Na2ZrAs2 (space group #164)
functional: DFT-PBEsol
remark: without LO-TO splitting
top zone-centre optical mode: 217 cm^-1

MgSn2Zn4O7 (space group #160)
functional: DFT-PBEsol
formation energy: -1.43 eV/atom

MgCd2AsClI2 (space group #6)
functional: PET-MAD-S 1.6 (machine-learned potential)
cell volume per atom: 34.6 Å³/atom

OsIn3 (space group #136)
functional: DFT-PBEsol
remark: without LO-TO splitting
top zone-centre optical mode: 234 cm^-1

MgCd3SeTe3 (space group P3m1), -1.5% uniaxial strain along [11-20]
functional: DFT-r2SCAN
cell volume per atom: 33.1 Å³/atom

ScZr2MgN (space group P4/mmm), on the lattice of ScZr2ZnN
functional: DFT (LDA)
average DOS within approximately ±0.2 eV of the Fermi level: 0.442 states/eV per atom

KCsLiVTe4 (space group #82)
functional: DFT-PBEsol
lowest zone-center optical phonon frequency (negative if imaginary): 20.44 cm^-1

Ga3BP4 (space group #160)
functional: DFT-PBEsol
remark: without LO-TO splitting
top zone-centre optical mode: 717 cm^-1